Calculated properties

Formula, Symmetry, System, Theory, Remark, E_vac − E_VBM [eV]
YAl3N4, C2/m, "(100) surface, 19.8 Å film", HSE06@PBE, -, 4.41
rutile GeO2(100) slab, -, 11.2 Å thin film, DFT (PBE), -, 8.32
Bi2Mg2Sr(11-20) slab, No. 164, 4.8 Å thin film, PBE+D4, -, 4.60
2H-WTe2, -, "atomically thin sheet, number of layers: 1", rSCAN, -, 4.86
PtSnZr2S8, No. 12, "atomically thin sheet, 2 ML", optB88-vdW, -, 6.60
Ga3SeS2, No. 12, "atomically thin sheet, number of layers: 1", r2SCAN+rVV10, -, 6.28
GaK3P2(110) slab, No. 15, 14.6 Å thin film, optB88-vdW, -, 3.55
ZrOS, No. 156, "atomically thin sheet, 2 ML", rev-vdW-DF2, doubtful, 3.39
ZnSnO3, C2/m, "(001) surface, 12.0 Å film", HSE06@PBE, -, 9.03
Zn2CdS3(100) slab, No. 119, 7.9 Å thin film, DFT (PBE), -, 5.98
ZnMg5O6(100) slab, No. 12, 6.3 Å thin film, r2SCAN meta-GGA, -, 5.22
2H-SiC, P63mc, "(11-20) surface, 6.2 Å film, hydrogen-capped", PBE0@PBE, -, 6.29
Al2CaSi2, -, "(11-20) thin film, roughly 8 Å in thickness, outermost Ca sites occupied by Sr", DFT (PBEsol), -, 3.30
AlLiS2(11-20) slab, No. 156, 11.3 Å thin film, DFT (PBEsol), -, 6.06
cotunnite-type CaH2(010) slab, No. 62, 3.5 Å thin film, SCAN, -, 5.36
AlBN2, Cm, "(010) surface, 4.1 Å film", DFT (PBEsol), -, 4.91